First-principles data

* Pt4PdSb2 (space group P4/mmm): r²SCAN reflectance (450 nm) 57 %, reflectance (550 nm) 61 %, reflectance (633 nm) 58 %, reflectance (650 nm) 58 %
* RhYAs (space group P-62m): r²SCAN reflectance (450 nm) 41 %, reflectance (550 nm) 43 %, reflectance (633 nm) 44 %, reflectance (650 nm) 45 %